At the vdW-DF2 level, the (010) ZrRhGe surface (Pnma) (6.0 Å film) (remark: doubtful: the cells may differ in a second way, such as a distortion that only some of them made, so their differences needn't come from the stated change) shows a density of states within about 0.2 eV of the Fermi energy of 0.691 states/eV per atom.
According to SOGGA, the (101) surface of Ca5Au4Ge (P4/mmm) (10.4 Å film) has a density of states within about 0.2 eV of the Fermi energy of 0.570 states/eV per atom.
At the DFT-LDA level, the (010) NpPt surface (Cmcm) (15.4 Å film) shows a density of states within about 0.2 eV of the Fermi energy of 3.929 states/eV per atom, a spin polarization P close to the Fermi level of 83.77 % and a largest on-site spin moment of 3.568 μ_B.
At the DFT (PBEsol) level, the (11-20) Sr2PdAl surface (R3m) (8.7 Å film) (remark: doubtful) shows a density of states within about 0.2 eV of the Fermi energy of 0.888 states/eV per atom.
According to HSE12s, the (100) surface of Ta8Pt (I4/mmm) (19.2 Å film) has a density of states within about 0.2 eV of the Fermi energy of 0.707 states/eV per atom.
According to r2SCAN+SOC, the (110) surface of MgZrPtAg (F-43m) (4.6 Å film) has a density of states within about 0.2 eV of the Fermi energy of 0.789 states/eV per atom.
At the hybrid DFT (HSE06) level, the (110) surface of ZrPdIn2 (P4/mmm) (9.1 Å film) shows a density of states within about 0.2 eV of the Fermi energy of 0.472 states/eV per atom.
At the DFT-LDA level, the (111) L12 Mn3Sb surface (4.3 Å film) shows a density of states within about 0.2 eV of the Fermi energy of 1.193 states/eV per atom, a spin polarization P close to the Fermi level of -38.05 % and a largest on-site spin moment of 3.212 μ_B.
At the hybrid DFT (HSE06) level, the (110) TaMoNiAl surface (F-43m) (4.3 Å film) shows a density of states within about 0.2 eV of the Fermi energy of 0.452 states/eV per atom.
According to DFT (r2SCAN), the (001) TiMoSi4 surface (C2/m) (14.1 Å film) has a density of states within about 0.2 eV of the Fermi energy of 0.498 states/eV per atom.
According to DFT-LDA, BaAg2Bi2 (P21/m) has a density of states within about 0.2 eV of the Fermi energy of 0.371 states/eV per atom.
According to hybrid DFT (HSE06), the (10-10) BaPd2Au surface (R-3m) (4.0 Å film) has a density of states within about 0.2 eV of the Fermi energy of 0.330 states/eV per atom.
At the MS-PBEl level, UAsS (I4/mmm) shows a density of states within about 0.2 eV of the Fermi energy of 1.538 states/eV per atom, a spin polarization P close to the Fermi level of 81.84 % and a largest on-site spin moment of 2.119 μ_B. Experimentally, UAsS (P4/nmm) has an ordered moment of 1.14 μB (for U, neutron diffraction).
At the DFT (r2SCAN) level, the (100) CuIn5 surface (I4/mcm) (3.5 Å film) (remark: doubtful) shows a density of states within about 0.2 eV of the Fermi energy of 0.380 states/eV per atom.
According to TASK, BaPdZnAl (R3m) has a density of states within about 0.2 eV of the Fermi energy of 0.435 states/eV per atom and a mean Fermi velocity ⟨v_F⟩ of 6.602 10⁵ m/s.
At the DFT (PBEsol) level, a (10-10)-oriented slab of La6AlSb2 (about 7 Å thick (on the ordered crystal's own axes), with Lu for the outermost La) (remark: doubtful) shows a density of states within about 0.2 eV of the Fermi energy of 1.662 states/eV per atom.
At the r2SCAN+D3(BJ) level, TaWN2 (Cmc21) shows a density of states within about 0.2 eV of the Fermi energy of 0.419 states/eV per atom.
At the N12 level, the (010) surface of ZrAuGa (Pnma) (8.0 Å film) shows a density of states within about 0.2 eV of the Fermi energy of 0.973 states/eV per atom.
According to DFT (r2SCAN), the (001) NiCu8 surface (I4/mmm) (7.1 Å film) (remark: doubtful) has a density of states within about 0.2 eV of the Fermi energy of 0.359 states/eV per atom.
At the r2SCAN-L level, the (100) IrRhGe4 surface (I41/amd) (8.3 Å film) shows a density of states within about 0.2 eV of the Fermi energy of 0.525 states/eV per atom.
According to LDA (VWN), Y2CuGa (Fm-3m) has a density of states within about 0.2 eV of the Fermi energy of 0.812 states/eV per atom and a mean Fermi velocity ⟨v_F⟩ of 2.325 10⁵ m/s.
According to hybrid DFT (HSE06), the (10-11) surface of TaNiSi (R-3m) (13.2 Å film) has a density of states within about 0.2 eV of the Fermi energy of 0.501 states/eV per atom.
At the DFT (r2SCAN) level, the (110) Ti2NiAu surface (P4mm) (11.1 Å film) shows a density of states within about 0.2 eV of the Fermi energy of 0.705 states/eV per atom.
At the DFT-LDA level, the (100) surface of IrIn2 (I4/mcm) (12.8 Å film) shows a density of states within about 0.2 eV of the Fermi energy of 0.535 states/eV per atom.